First-principles data

| crystal | case | method | Ga-O Wiberg bond order (bond to the leaving group) | intrinsic atomic orbital charge on the central Ga [e] | intrinsic atomic orbital charge on the leaving O [e] |
|---|---|---|---|---|---|
| second transition state in the aqueous cleavage of the Ga-O bond of Ga(OH)2(H2O)-OIn(OH)2(H2O) (a cluster model of an oxide of In, Ga, Zn or Sn, such as IGZO or ITO) by HF with H3O⁺ | 3 further explicit waters, etchant at 1 mol/L, its parts already together, a path on which the metal first binds the new group; at this point: Ga-O breaks | ωB97M-V/SMD//B3LYP-D4 | 0.09 | 1.38 | -0.93 |